At the PBE0@PBE level, the (0001) surface of beta-Si3N4 (space group P63/m) (7.3 Å film) shows an ionization energy of 7.1 eV. At the PET-OMAD-S (machine-learned potential) level, PdGe (space group P2_13, #198) shows a formation energy of -0.4 eV/atom.